Calculated properties

| compound | space group | case | theory | calculated band gap [eV] |
|---|---|---|---|---|
| Ba4LiAg3Hf2S10 | P1 | - | HSE | 1.55 |
| SrCa3Ru2Ga2 | Cm | - | HSE | 0.00 |
| Co2Hf3Si4 | C2/m | (110) surface, 7.1 Å film | HSE | 0.00 |
| (100) YNi2Sb2 surface | P4/nmm | slab thickness = 8.7 Å | HSE | 0.00 |